DFT results

Task: estimate the r²SCAN result for oxygen interstitial (O_i) in amorphous Ga-Zn oxide with Ga:Zn = 2:1 (at the position where it settles into a peroxide moiety at charge 0, one O bridging Ga atoms at 2.06 and 2.22 Å, the other bridging Ga atoms at 1.95 and 2.08 Å) (remark: a learned potential made the glass; not checked against measurements, and a related check on crystals missed; a single hole may be bound too weakly; one site in one model).
Answer: transition level below conduction band (0/-1) 1.22 eV, transition level below conduction band (-1/-2) 1.10 eV, transition level above valence band (0/-1) 0.44 eV and transition level above valence band (-1/-2) 0.56 eV

Task: estimate the PBEsol result for diffusion of the Nb_Co-Vac_Co complex in hcp Co (path: the lowest for long-range travel) (remark: a rival form or path lies close; the same calculation in RPBE missed its lab check).
Answer: migration volume (positive if pressure raises the barrier) 2.2 Å³, slope of the migration barrier with tensile biaxial strain in the (001) plane -23 meV/%, slope of the migration barrier with tensile strain under uniaxial stress along [100] (minimum over orientations) -53 meV/% and slope of the migration barrier with tensile strain under uniaxial stress along [100] (maximum over orientations) 57 meV/%